{"formula": "(11-20) InAl3P2Sb2 surface", "sg": "P3m1", "case": "6.3 Å thick film", "xc": "LDA", "calculated smallest direct gap [eV]": 0.692}
{"formula": "TlSe-type KInS2", "xc": "LDA", "calculated smallest direct gap [eV]": 2.025}